First-principles data

CaLa₂Ni₄Al₂ (C2/m)
functional: r2SCAN meta-GGA
nearest neighbours (Ni–Al): 2.37 Å
nearest neighbours (Ca–Ni): 2.85 Å
nearest neighbours (La–Ni): 2.88 Å

UIr₃B₂ (P6/mmm)
functional: r2SCAN meta-GGA
plasma frequency: 3.85 eV
rms Fermi velocity: 4.73 ×10⁵ m/s
resistivity times mean free path: 17.7 ×10⁻¹⁶ Ω m²
lowest plasma frequency: 2.25 eV
highest plasma frequency: 5.87 eV
resistivity times mean free path along best axis: 7.80 ×10⁻¹⁶ Ω m²

Y₆BiP₂S₃ (C2/m)
functional: r2SCAN meta-GGA
wavelength (dip in reflectance): 690 nm
reflectance (dip in reflectance): 15 %

Ce4O3Cl4 (Pmm2)
functional: r2SCAN+U shifted to the HSE06 gap
refractive index at 589 nm (along a): 2.42
refractive index at 589 nm (along b): 2.36
refractive index at 589 nm (along c): 2.16

Tl₂Ba₂CuO₆ (Tl2201) (I4/mmm)
functional: HSE06 hybrid DFT
computed band gap: 0.8 eV

KTl2CdCl5 (Immm)
functional: r2SCAN+rVV10
formation energy: -1.5 eV/atom

PdCu₆Ga (P6̄m2)
functional: r2SCAN meta-GGA
electrons per atom (filled shells, Ga 4p): 2.8
band centre from the Fermi level (filled shells, Ga 4p): -4.04 eV

Ni₂GaAl (P4/mmm)
functional: r2SCAN meta-GGA
absorption of a small sphere in water (400 to 700 nm): 20 μm²/μm³
absorption of a small sphere in water (700 to 1350 nm): 10 μm²/μm³

Mg₁₄ZnAlO₁₆ (Pmmm)
functional: r2SCAN meta-GGA
interband ε2 (0.5 eV): 0.00
interband ε2 (0.75 eV): 0.00
interband ε2 (1 eV): 0.00
interband ε2 (1.25 eV): 0.00
interband ε2 (1.5 eV): 1.2
interband ε2 (2 eV): 1.7

Ag₂ScAsSe₄ (Imma)
functional: r2SCAN meta-GGA
mean Bader charge (Ag): 0.43 e
mean Bader charge (Sc): 1.79 e
mean Bader charge (As): 0.64 e
mean Bader charge (Se): -0.82 e

FeAlIrO₆ (P3̄1c)
functional: r2SCAN+U
shear modulus: 103 GPa
Young's modulus: 262 GPa
Poisson ratio: 0.28
density: 6.86 g/cm³
hydrostatic bulk modulus: 190 GPa
universal anisotropy index: 0.24

V₄Cr₅Al (P4/mmm)
functional: r2SCAN meta-GGA
nearest neighbours (V–Cr): 2.54 Å
nearest neighbours (Cr–Al): 2.64 Å

K₂MoBrCl₆ (P1)
functional: r2SCAN+U+rVV10
formation energy: -1.4 eV/atom

Rb5YO4 (Pmmn)
functional: r2SCAN+rVV10
energy above hull: 28 meV/atom
cohesive energy: 3.84 eV/atom
density: 3.92 g/cm³

Cr3Se3S (Cm)
functional: r2SCAN meta-GGA
shear modulus: 37.3 GPa
Young's modulus: 95.5 GPa
Poisson ratio: 0.28
density: 5.19 g/cm³
hydrostatic bulk modulus: 71.5 GPa
universal anisotropy index: 0.28

Ag2HfF7 (C2/c)
functional: r2SCAN meta-GGA
mean Bader basin volume (Ag): 16.3 Å³
mean Bader basin volume (Hf): 9.0 Å³
mean Bader basin volume (F): 11.1 Å³

Li₂CuNiF₆ (P2₁/c)
functional: r2SCAN+U
nearest neighbours (Cu–F): 1.89 Å
nearest neighbours (Li–F): 1.89 Å
nearest neighbours (Ni–F): 2.00 Å

BaBi(SeO₃)₂Cl (Cmc2₁)
functional: r2SCAN meta-GGA
energy above hull: 0.0 meV/atom
cohesive energy: 4.08 eV/atom
density: 5.72 g/cm³
formation energy with spin-orbit coupling: -1.511 eV/atom

Cr₂PaNpO₈ (C2)
functional: r2SCAN+U
formation energy: -3.1 eV/atom

Mg₅Cu₄Zn (P4/mmm)
functional: r2SCAN meta-GGA
mean Bader basin volume (Mg): 5.9 Å³
mean Bader basin volume (Cu): 24.9 Å³
mean Bader basin volume (Zn): 26.6 Å³

Ta₅B₂As (I4/mcm)
functional: r2SCAN meta-GGA
volume: 14 Å³/atom

Sr₄Pd₂Ag₃ (C2/m)
functional: r2SCAN meta-GGA
mean Bader basin volume (Sr): 24.6 Å³
mean Bader basin volume (Pd): 29.5 Å³
mean Bader basin volume (Ag): 32.8 Å³

C₆H₇Br₂N (P2₁/c)
functional: r2SCAN+rVV10 shifted to the HSE06 gap
onset of direct absorption at 1 per μm: 3.67 eV
computed onset above band gap: 0.01 eV
onset of direct absorption at 10 per μm: 3.72 eV
direct absorption at 589 nm: 0.00 per μm
efficiency of an ideal solar cell 0.5 μm thick by direct absorption: 0.6 %

Y2CoPt (Pmc21)
functional: r2SCAN meta-GGA
volume: 22 Å³/atom